DFT results

Q: What does SCAN give for LuInW2O8 (P-3m1, No. 164) (remark: doubtful: the result may owe much to the strain of another method's geometry)?
A: The computed Eg is 4.61 eV.

Q: What does HSE06 give for Ca2MgN2 (C2/m) (-0.5% biaxial strain in the (001) plane) (remark: without LO-TO splitting)?
A: The highest optical phonon frequency at Γ is 577 cm-1.